Computed values

RbAuSe (Cmcm, #63) by r2SCAN+rVV10 → modulus of elasticity in shear 8 GPa, elastic modulus 21 GPa
TiCuGe (P6_3mc, #186) by r²SCAN → modulus of elasticity in shear 79 GPa, elastic modulus 199 GPa
Ca2Co2GaSi3 (Amm2, #38) by r²SCAN → modulus of elasticity in shear 72 GPa, elastic modulus 173 GPa
Gd2O2(SO4) (C2/c, #15) by r²SCAN → modulus of elasticity in shear 51 GPa, elastic modulus 135 GPa
rock-salt ZrS (Fm-3m) by r²SCAN → modulus of elasticity in shear 56 GPa, elastic modulus 148 GPa
KWMoO6 (F-43m) by PBE → modulus of elasticity in shear 122 GPa, elastic modulus 305 GPa
Hg3ReO6 (P-1, #2) by r2SCAN+rVV10 → modulus of elasticity in shear 6.4 GPa, elastic modulus 17.8 GPa
SrCaRh4As4 (P4/mmm) by r²SCAN → modulus of elasticity in shear 25 GPa, elastic modulus 67 GPa
Pt2CrO6 (Pmn2_1, #31) by r2SCAN+U → modulus of elasticity in shear 80 GPa, elastic modulus 208 GPa
ReCoIr6 (P4/nmm) by r²SCAN → modulus of elasticity in shear 207 GPa, elastic modulus 519 GPa
Si (P6122) by r²SCAN → modulus of elasticity in shear 50.4 GPa, elastic modulus 127 GPa [experimental value: Si (Fd-3m): shear modulus 64.1 GPa, Young's modulus 165 GPa (single crystal, whisker)]
K4Zn3Ga2Sb3 (P-6m2) by r2SCAN+rVV10 → modulus of elasticity in shear 20 GPa, elastic modulus 49 GPa
ZrMnP (Pnma) by r²SCAN → modulus of elasticity in shear 111 GPa, elastic modulus 271 GPa
LiThAs (I4/mmm, #139) by r²SCAN → modulus of elasticity in shear 47.2 GPa, elastic modulus 114 GPa
Mn2B (I4/mcm, #140), treated as non-magnetic by PBE → modulus of elasticity in shear 178 GPa, elastic modulus 451 GPa
KUO3 (Pm-3m, #221) by r²SCAN → modulus of elasticity in shear 72 GPa, elastic modulus 185 GPa
V2IrB2 (Cmmm, #65) by r²SCAN → modulus of elasticity in shear 174 GPa, elastic modulus 437 GPa
KTi2VO6 (P-1, #2) by r2SCAN+rVV10 → modulus of elasticity in shear 30 GPa, elastic modulus 79 GPa
KTl2NbTe4 (I-42m, #121) by r2SCAN+rVV10 → modulus of elasticity in shear 7 GPa, elastic modulus 18 GPa
NiTi5N3 (P4/mmm, #123) by r²SCAN → modulus of elasticity in shear 102 GPa, elastic modulus 263 GPa
CoAsO4 (P2_1/c, #14), treated as non-magnetic by PBE → modulus of elasticity in shear 117 GPa, elastic modulus 292 GPa
HoCrB4 (Cmmm, #65) by PBE → modulus of elasticity in shear 206.9 GPa, elastic modulus 469 GPa
LaBeSi (I41md) by r²SCAN → modulus of elasticity in shear 66 GPa, elastic modulus 156 GPa
HfGeF8 (C2/c) by r2SCAN+rVV10 → modulus of elasticity in shear 27 GPa, elastic modulus 67 GPa